According to rVV10, PbSrPI (Pmm2, no. 25) has a volume of 44 Å³ per atom. According to DFT-PBEsol, 9R-BaGeO$_{3}$ has a mean electron mass of 0.32 electron masses. At the DFT-r2SCAN level, Cd$_{3}$S$_{2}$Se (P31m, no. 157) shows a hole mass (harmonic mean over directions) of 0.354 m_e. At the DFT-PBE level, NiSi$_{2}$ (Fm-3m, no. 225) ([001] axis strained uniaxially by +2.4%) shows a lowest optical phonon at the zone centre (negative if imaginary) of 289.4 cm⁻¹. According to MACE-MPA-0 (machine-learned potential), NiPtFeMn (P4mm, no. 99) has a bulk modulus of 178 GPa. According to optB88-vdW, Ni$_{6}$PtCo$_{3}$Fe$_{2}$ (Pm, no. 6) (+1% biaxial strain parallel to (010)) has a density of states within about 0.4 eV of the Fermi level of 1.070 states/eV per atom, a spin polarisation near the Fermi level of -51.29 % and a largest spin moment on one atom of 2.786 μB. According to PET-OMAD-S+D3(BJ) (machine-learned potential), Pt$_{3}$Cs$_{2}$S$_{2}$Se$_{2}$ (Fmm2, no. 42) has an energy of formation of -0.7 eV per atom. According to HSE06@PBE, SnPbSr$_{2}$O$_{6}$ (C2/m, no. 12) (using the Ba$_{2}$PbSnO$_{6}$ cell parameters) has a theoretical smallest direct gap of 1.404 eV. According to MACE-MPA-0 (machine-learned potential), Hf$_{2}$ScKO$_{6}$ (C2/m, no. 12) has a bulk modulus of 93 GPa. According to PET-OMat-S (machine-learned potential), Ge$_{3}$C (P-6m2, no. 187) has a bulk modulus of 61 GPa. According to DFT-PBEsol, Ti2RuAl (P4/mmm) has a density of states within about 0.2 eV of the Fermi level of 1.028 states/eV per atom and a mean Fermi velocity of 2.152 10⁵ m/s. According to PET-OMat-S (machine-learned potential), Cd$_{4}$YSbO$_{4}$ (P4/mmm, no. 123) has a bulk modulus of 75 GPa. According to DFT-PBEsol, Hg$_{2}$STe (P-4m2, no. 115) has a volume of 30 Å³ per atom. At the rev-vdW-DF2 level, MoTi$_{3}$Se$_{4}$Te$_{4}$ (P3m1, no. 156) shows an energy of formation of -0.7 eV per atom. According to DFT-PBEsol, Sn$_{5}$Ge$_{6}$Si$_{3}$ (R3m, no. 160) (-1.5% biaxial strain parallel to (0001)) has an energy relative to the unstrained cell of 5.499 meV/atom and a mean in-plane stress, positive in tension of -2.192 GPa. According to HSEsol, hexagonal LaH$_{3}$O$_{3}$ (P6$_{3}$/m, no. 176) has a theoretical smallest direct gap of 5.197 eV. At the DFT-PBE level, FeRuBi$_{2}$O$_{6}$ (R3, no. 146) ([0001] axis strained uniaxially by -1.6%) shows a volume of 13 Å³ per atom. According to DFT-PBEsol, PtVSi (F-43m, no. 216) has a net moment of 0.3 μB per atom. According to DFT (LDA), CoNiGeSi (Pm) (+2% biaxial strain in the (001) plane, other dimensions held) has a density of states within about 0.4 eV of the Fermi level of 0.404 states/eV per atom, an energy relative to the unstrained cell of 12.77 meV/atom and a mean in-plane stress, positive in tension of 8.148 GPa. At the DFT-PBE level, SbTe$_{4}$ (P4/mcc, no. 124) shows a density of 6.202 g/cm³, a mean distance to the nearest neighbour of 2.933 Å, a lattice constant a of 6.474 Å, a lattice constant c of 8.076 Å and a mean distance from the Sb site to its 8 nearest neighbours of 3.241 Å. According to DFT-PBEsol, Al$_{3}$YO$_{6}$ (R3, no. 146) ([0001] axis strained uniaxially by +2.4%) (remark: doubtful) has a hole mass (harmonic mean over directions) of 2.104 m_e. At the DFT (LDA) level, Al$_{2}$B$_{3}$N$_{4}$P (Cm, no. 8) (remark: doubtful: it includes the strain energy of another functional's geometry) shows an energy of formation of -0.9 eV per atom. According to revPBE, BiSe (P6$_{3}$/mmc, no. 194) (remark: doubtful) has a density of states within about 0.2 eV of the Fermi level of 0.541 states/eV per atom and a mean Fermi velocity of 6.758 10⁵ m/s. According to DFT (LDA), HfZrN$_{2}$ (P4/mmm, no. 123) has an energy of formation of -2.2 eV per atom. At the DFT (LDA) level, SnGeO$_{4}$ (Pmn2$_{1}$, no. 31) ([100] axis strained uniaxially by +1%) shows a mean electron mass of 0.20 electron masses. At the SevenNet-l3i5 (machine-learned potential) level, SnWNi$_{2}$ (Fm-3m, no. 225) shows an energy of formation of 0.1 eV per atom. At the DFT-PBEsol level, L11 CuPt (R-3m, no. 166) (at 12 GPa) shows a resistivity times mean free path, ρλ (in the basal plane) of 6.361 10⁻¹⁶ Ω m² and a resistivity times mean free path, ρλ (along c) of 13.85 10⁻¹⁶ Ω m². According to DFT-PBE, TiVW2N2 (C2221) (-2% biaxial strain in the (001) plane) has a density of states within about 0.4 eV of the Fermi level of 0.443 states/eV per atom, an energy relative to the unstrained cell of 16.08 meV/atom and a mean in-plane stress, positive in tension of -11.33 GPa. At the HSE06@PBE level, AlLuO$_{3}$ (P6$_{3}$/mmc, no. 194) shows a theoretical smallest direct gap of 5.873 eV. At the DFT-HSE06 level, SnHfO$_{4}$ (Cmmm, no. 65) shows a theoretical smallest direct gap of 3.778 eV. At the DFT-PBEsol level, Ga$_{2}$NaKTe$_{4}$ (I422, no. 97) shows a lattice constant a of 8.284 Å, a lattice constant c of 6.839 Å, a density of 5.038 g/cm³, a mean distance to the nearest neighbour of 2.844 Å, a shortest distance from Ga to its first shell of neighbours of 2.652 Å and a longest distance from Ga to its first shell of neighbours of 2.652 Å. At the HSE06@PBE level, GaYN$_{2}$ (R-3m, no. 166) shows a theoretical smallest direct gap of 3.069 eV.